Simulation summary

Q: What does r²SCAN give for Ta5Nb6Rh (No. 65)?
A: The average volume of tantalum atoms by Bader partitioning is 18.3 Å³, the average volume of niobium atoms by Bader partitioning is 16.5 Å³ and the average volume of rhodium atoms by Bader partitioning is 20.6 Å³.

Q: What does r²SCAN give for TaMoIr6 (No. 123)?
A: The E_f is -0.52 eV atom⁻¹.

Q: What does r²SCAN give for Sc4RuCu2Zn (R-3m)?
A: The mean imaginary part of the interband dielectric function from 800 to 2500 nm is 25.

Q: What does HSE06 give for La3AlC3 (No. 51)?
A: The theoretical band gap E_g is 0.00 eV.

Q: What does r²SCAN give for Ti3Ir2PdGaAl2 (No. 38)?
A: The theoretical band gap E_g is 0.00 eV.

Task: estimate the r²SCAN+rVV10 result for ScP2Se6 (No. 146).
Answer: N_3d(E_F) of Sc in states/(eV·Sc atom) 0.31, N_3p(E_F) of P in states/(eV·P atom) 0.051 and N_4p(E_F) of Se in states/(eV·Se atom) 0.86

Task: estimate the r²SCAN result for Ba2PuPoO6 (C2/m).
Answer: conduction-band effective mass 3.10 m₀

Task: estimate the r²SCAN with spin–orbit coupling result for C18H14O4S3 (P21).
Answer: valence-band spin-splitting energy 0.00 meV and conduction band spin-splitting energy 0.00 meV

Q: What does r²SCAN give for SrPdAg (Cmcm)?
A: The lightness (L*) is 77, the a* coordinate in CIELAB color space is 3, the CIELAB b* is 16 and the CIELAB chroma is 17.

Task: estimate the HSE06 result for TlErGeBr6 (P312) (remark: 4f levels left out).
Answer: theoretical E_g^dir 4.19 eV, theoretical SOC-corrected band gap 3.78 eV and theoretical smallest direct gap including spin–orbit coupling (SOC) 3.96 eV

Task: estimate the r²SCAN+U+rVV10 result for FeSbO2Br (No. 4).
Answer: energy above the ground-state hull 50 meV atom⁻¹, density ρ 5.61 g cm⁻³ and E_form (SOC) -1.277 eV atom⁻¹

Q: What does r²SCAN give for YMg4Pd2 (No. 136)?
A: The interband ε_2 at 3 eV is 6.2 and the interband ε_2 at 5 eV is 3.5.

Task: estimate the r²SCAN result for YbGa4Ge2 (No. 108).
Answer: hyperbolic window width 0.00 eV and mean imaginary part of the interband dielectric function from 800 to 2500 nm 48

Task: estimate the r²SCAN result for Sr2CuAg3 (No. 69).
Answer: reflectivity (450 nm) 58 %, reflectivity (550 nm) 64 %, reflectivity (633 nm) 59 % and reflectivity (650 nm) 59 %

Task: estimate the r²SCAN result for η-AuSn4 (Ccce).
Answer: bare intraband plasma frequency ħω_p 5.50 eV, minimum unscreened ħω_p over polarizations 5.41 eV, lowest plasmon energy 13.42 eV, plasmonic quality factor −ε_1/ε_2 at 633 nm 0.60, absorptance averaged over the solar spectrum in the opaque limit 24 % and light transmittance τ_v of a 10 nm layer 10 %

Q: What does r²SCAN+rVV10 give for TiSnO3 (No. 11)?
A: The single-crystal elastic constant C46 is -12.1 GPa.